First-principles data

w-GaN:B with B at 25% of cation sites, stress-free, one quasi-random Ga36B12N48 cell; r²SCAN+rVV10; average volume per cation: 19.59 Å^3; axial ratio c/a: 1.644; u_avg (wurtzite internal parameter): 0.3800
substoichiometric polar Pca2_1 HfO2 with uncompensated oxygen vacancies occupying 1.56% of the O sublattice, (001) film at +2% biaxial strain, Hf32O63 cell, uniform polarization reversal with oxygen crossing the cation planes, through Pbcm; r²SCAN+rVV10; saddle-point volume per cation site: 32.61 Å^3; computed band gap (at the transition state): 2.24 eV
wurtzite AlN with Mg on 25% of the cation sites and Ta on 12.5% of the cation sites, (0001) film at -1% biaxial strain, one quasi-random Al30Mg12Ta6N48 cell, uniform polarization reversal through the layered hexagonal structure; r²SCAN+rVV10; saddle-point volume per cation site: 19.85 Å^3; c/a (TS): 1.418; computed band gap (at the transition state): 0.93 eV
ZrO2:Al (Pca2₁, 6.25% cation-site substitution, 1.56% of O sites vacant for charge balance), (001) film at -1% biaxial strain, one quasi-random Zr30Al2O63 cell; r²SCAN+rVV10; average volume per cation: 33.13 Å^3; mean polar displacement of the anions from their fluorite sites: 0.236 angstrom; mean in-plane stress (tensile positive): -4.2 GPa
polar orthorhombic HfO2 with Zr substituting for 25% of the cations, stress-free, one quasi-random Hf24Zr8O64 cell, uniform polarization reversal through the tetragonal structure; r²SCAN+rVV10; saddle-point volume per cation site: 33.32 Å^3; computed band gap (at the transition state): 5.01 eV
h-BN-like bulk Al0.67Sc0.33N (layers kept flat) with 18.8% of the cations replaced by Zn and 6.25% of the N atoms removed for charge compensation, stress-free, one quasi-random Al23Sc16Zn9N45 cell; r²SCAN+rVV10; average volume per cation: 22.54 Å^3; axial ratio c/a: 1.235
t-phase (P42/nmc) ZrO2 with Sn dopants on 6.25% of cation sites and non-charge-compensating vacancies on 3.12% of O sites, stress-free, one quasi-random Zr30Sn2O62 cell; r²SCAN+rVV10; average volume per cation: 33.72 Å^3
polar orthorhombic (Pca21) Hf0.5Zr0.5O2 with Y on 3.12% of the cation sites, Sc on 3.12% of the cation sites and compensating vacancies on 1.56% of the O sites, stress-free, one quasi-random Hf15Zr15YScO63 cell, uniform polarization reversal with the polar and spacer layers swapping roles; r²SCAN+rVV10 (remark: the band's highest image may be no saddle; another path to the same state is lower); saddle-point volume per cation site: 36.65 Å^3; computed band gap (at the transition state): 4.07 eV
wurtzite-structure AlN containing 25 at.% magnesium and 25 at.% titanium relative to total cations, stress-free, one quasi-random Al24Mg12Ti12N48 cell, lowest unconstrained path found for polarization reversal in 48 formula units; r²SCAN+rVV10; saddle-point volume per cation site: 21.72 Å^3; c/a (TS): 1.349; computed band gap (at the transition state): 1.22 eV
ZrO2:Ba (Pca2₁, 3.12% cation-site substitution, 1.56% of O sites vacant for charge balance), (001) film at 0% biaxial strain, one quasi-random Zr31BaO63 cell, uniform polarization reversal with the polar and spacer layers swapping roles; r²SCAN+rVV10; saddle-point volume per cation site: 34.36 Å^3; computed band gap (at the transition state): 4.28 eV
Pca21-phase Hf0.5Zr0.5O2 doped with 6.25% Gd and 3.12% Ge (cation-site basis) and containing 1.56% compensating O vacancies (O-site basis), stress-free, one quasi-random Zr15Hf14Gd2GeO63 cell, uniform polarization reversal with the polar and spacer layers swapping roles; r²SCAN+rVV10 (remark: 4f levels left out); saddle-point volume per cation site: 34.04 Å^3; computed band gap (at the transition state): 4.14 eV
polar orthorhombic HfO2 with Ce substituting for 6.25% of the cations, (111) film at +1% biaxial strain, one quasi-random Hf30Ce2O64 cell, uniform polarization reversal through the tetragonal structure; r²SCAN+rVV10; saddle-point volume per cation site: 33.84 Å^3; computed band gap (at the transition state): 2.63 eV
Si-doped t-HfO2 (P42/nmc, 9.38% Si on cation sites), stress-free, one quasi-random Hf29Si3O64 cell; r²SCAN+rVV10 (remark: the tetragonal cell is distorted, and is tetragonal only on average); average volume per cation: 32.78 Å^3
AlN, layered hexagonal, buckling suppressed by constraint, B dopant on 4.17% of cation sites, clamped to the wurtzite phase's (0001) plane at +2% biaxial strain, one quasi-random Al46B2N48 cell; r²SCAN+rVV10; average volume per cation: 18.67 Å^3; axial ratio c/a: 1.387; mean in-plane stress (tensile positive): -17.2 GPa
rock salt AlN with Ca on 16.7% of the cation sites and V on 8.33% of the cation sites, stress-free, one quasi-random Al36Ca8V4N48 cell; r²SCAN+rVV10; average volume per cation: 18.82 Å^3
Si-doped antipolar orthorhombic Pbca ZrO2 with 6.25% of the cation sites occupied by Si, clamped to the polar phase's (111) plane at -3% biaxial strain, in its own lowest orientation, one quasi-random Zr30Si2O64 cell; r²SCAN+rVV10; average volume per cation: 32.50 Å^3; mean in-plane stress (tensile positive): -8.7 GPa
polar Pca2₁ ZrO2 with cation-site Gd and anion-site F fractions of 6.25% and 3.12% respectively, stress-free, one quasi-random Zr30Gd2O62F2 cell, lowest unconstrained path found for polarization reversal in 32 formula units; r²SCAN+rVV10 (remark: 4f levels left out); saddle-point volume per cation site: 34.43 Å^3; computed band gap (at the transition state): 4.59 eV
Hf0.5Zr0.5O2:Mg (Pca2₁, 3.12% cation-site substitution, 1.56% of O sites vacant for charge balance), (001) film at -2% biaxial strain, one quasi-random Zr16Hf15MgO63 cell, lowest unconstrained path found for polarization reversal in 32 formula units; r²SCAN+rVV10; saddle-point volume per cation site: 32.64 Å^3; computed band gap (at the transition state): 4.19 eV
HfO2 in the polar orthorhombic Pca2_1 structure with Ca replacing 3.12% of the cations and O vacancies on 1.56% (compensating) and 1.56% (uncompensated) of the O sites, stress-free, one quasi-random Hf31CaO62 cell, uniform polarization reversal with oxygen crossing the cation planes, through Pbcm; r²SCAN+rVV10; saddle-point volume per cation site: 32.33 Å^3; computed band gap (at the transition state): 1.55 eV
Pca21-phase ZrO2 doped with 12.5% Y and 6.25% Ce (cation-site basis) and containing 3.12% compensating O vacancies (O-site basis), stress-free, one quasi-random Zr26Y4Ce2O62 cell; r²SCAN+rVV10 (remark: the polar phase is strongly distorted); average volume per cation: 34.83 Å^3; mean polar displacement of the anions from their fluorite sites: 0.206 angstrom
polar orthorhombic Hf0.5Zr0.5O2 with Ce substituting for 6.25% of the cations, (001) film at +1% biaxial strain, one quasi-random Hf15Zr15Ce2O64 cell, uniform polarization reversal with oxygen crossing the cation planes, through Pbcm; r²SCAN+rVV10; saddle-point volume per cation site: 33.44 Å^3; computed band gap (at the transition state): 2.24 eV
polar Pca2₁ Hf0.5Zr0.5O2 with cation-site V and anion-site N fractions of 12.5% and 6.25% respectively, stress-free, one quasi-random Hf14Zr14V4O60N4 cell; r²SCAN+rVV10; average volume per cation: 33.54 Å^3; mean polar displacement of the anions from their fluorite sites: 0.186 angstrom
antipolar Pbca-ZrO2 with 6.25% of the host cations replaced by neodymium and 1.56% of the oxygen sites left vacant to compensate, stress-free, one quasi-random Zr30Nd2O63 cell; r²SCAN+rVV10; average volume per cation: 34.21 Å^3
polar orthorhombic (Pca21) Hf0.5Zr0.5O2 with In on 3.12% of the cation sites and Ta on 3.12% of the cation sites, stress-free, one quasi-random Hf15Zr15InTaO64 cell; r²SCAN+rVV10; average volume per cation: 33.47 Å^3; mean polar displacement of the anions from their fluorite sites: 0.286 angstrom